[r2SCAN] orthorhombic K2CuP2O7 (space group Pnma, no. 62): G = 18.7 GPa, Young's modulus of elasticity = 47.9 GPa, ν = 0.28, density ρ = 2.93 g/cc, bulk modulus of elasticity = 30.3 GPa, elastic anisotropy (universal index) = 2.3
[r2SCAN] monoclinic Cu3(CO3)2(OH)2 (space group P21/c, no. 14): G = 23.7 GPa, Young's modulus of elasticity = 61.4 GPa, ν = 0.30, density ρ = 3.76 g/cc, bulk modulus of elasticity = 43.2 GPa, elastic anisotropy (universal index) = 1.6 [observed: density = 3.77 g/cm³ (azurite, 298 K)]
[r2SCAN] hexagonal Hf5GaSn3 (space group P63/mcm, no. 193): G = 78.1 GPa, Young's modulus of elasticity = 194 GPa, ν = 0.24, density ρ = 11.8 g/cc, bulk modulus of elasticity = 124 GPa, elastic anisotropy (universal index) = 0.04
[r2SCAN] rhombohedral Sc2Ir3Ge (space group R-3m, no. 166): G = 85.2 GPa, Young's modulus of elasticity = 224 GPa, ν = 0.32, density ρ = 12.5 g/cc, bulk modulus of elasticity = 205 GPa, elastic anisotropy (universal index) = 0.82
[r2SCAN+rVV10] triclinic C11H19NO4 (space group P1, no. 1): G = 7.4 GPa, Young's modulus of elasticity = 18.6 GPa, ν = 0.26, density ρ = 1.33 g/cc, bulk modulus of elasticity = 11.3 GPa, elastic anisotropy (universal index) = 2.6
[r2SCAN] monoclinic Na3Ca2AuO6 (space group C2/m, no. 12): G = 46.6 GPa, Young's modulus of elasticity = 117 GPa, ν = 0.26, density ρ = 4.77 g/cc, bulk modulus of elasticity = 79.2 GPa, elastic anisotropy (universal index) = 0.35
[r2SCAN] monoclinic NaBrO4·H2O (space group C2/c, no. 15): G = 8.4 GPa, Young's modulus of elasticity = 21.7 GPa, ν = 0.29, density ρ = 2.63 g/cc, bulk modulus of elasticity = 16.6 GPa, elastic anisotropy (universal index) = 0.33
[r2SCAN] tetragonal Zr2AlSb3 (space group P-4m2, no. 115): G = 66.1 GPa, Young's modulus of elasticity = 162 GPa, ν = 0.22, density ρ = 7.00 g/cc, bulk modulus of elasticity = 97.0 GPa, elastic anisotropy (universal index) = 0.25
[r2SCAN] hexagonal YAuAl (space group P-62m, no. 189): G = 46.5 GPa, Young's modulus of elasticity = 121 GPa, ν = 0.30, density ρ = 8.32 g/cc, bulk modulus of elasticity = 101 GPa, elastic anisotropy (universal index) = 0.80
[r2SCAN] tetragonal ordered YIn0.75Al0.25 (space group P4/mmm, no. 123): G = 27.5 GPa, Young's modulus of elasticity = 72.0 GPa, ν = 0.31, density ρ = 5.87 g/cc, bulk modulus of elasticity = 62.9 GPa, elastic anisotropy (universal index) = 4.5
[r2SCAN+rVV10] monoclinic In3Se4 (space group C2/m, no. 12): G = 20.7 GPa, Young's modulus of elasticity = 54.3 GPa, ν = 0.31, density ρ = 6.06 g/cc, bulk modulus of elasticity = 48.0 GPa, elastic anisotropy (universal index) = 0.41
[r2SCAN+U] monoclinic Mn3FeCr8O16 (space group Cm, no. 8): G = 70.8 GPa, Young's modulus of elasticity = 189 GPa, ν = 0.33, density ρ = 4.94 g/cc, bulk modulus of elasticity = 189 GPa, elastic anisotropy (universal index) = 0.51
[r2SCAN] Mg3Ag2Sn (space group P4/mmm): G = 16.1 GPa, Young's modulus of elasticity = 44.3 GPa, ν = 0.38, density ρ = 5.67 g/cc, bulk modulus of elasticity = 60.5 GPa, elastic anisotropy (universal index) = 0.87
[r2SCAN+rVV10] tetragonal Sr4LaSe5 (space group I4/mmm, no. 139): G = 32.7 GPa, Young's modulus of elasticity = 81.2 GPa, ν = 0.24, density ρ = 4.94 g/cc, bulk modulus of elasticity = 52.1 GPa, elastic anisotropy (universal index) = 1.0
[r2SCAN] tetragonal ordered BeTe0.5Se0.5 (space group P-4m2, no. 115): G = 48.5 GPa, Young's modulus of elasticity = 118 GPa, ν = 0.21, density ρ = 4.69 g/cc, bulk modulus of elasticity = 67.7 GPa, elastic anisotropy (universal index) = 0.33
[r2SCAN+rVV10] tetragonal iron(II) sulfide: G = 22.0 GPa, Young's modulus of elasticity = 54.0 GPa, ν = 0.23, density ρ = 3.97 g/cc, bulk modulus of elasticity = 26.4 GPa, elastic anisotropy (universal index) = 2.6 [observed: density = 4.3 g/cm³ (mackinawite, natural mineral, minor Ni, calculated from X-ray cell); FeS (troilite, P-62c): bulk modulus = 82 GPa (single crystal, 298 K, DAC XRD compression)]